hydrogen-passivated silicon (111) surface, reaction GeH4(g) + H* → GeH3* + H2(g) (exchange with a surface group; the molecule's Ge atom gives one of its own H atoms to the leaving group, and takes the surface's) at a surface Si atom, A = 1.15 nm² per surface cell
functional: rev-vdW-DF2//r²SCAN+rVV10
remark: not checked against measurements
adsorption energy prior to reaction, negative for binding: -0.14 eV
reaction energy ΔE, separated reactants → separated products: -0.36 eV
reaction energy from separated reactants to adsorbed products, before desorption: -0.40 eV
desorption energy of the gaseous product: 0.04 eV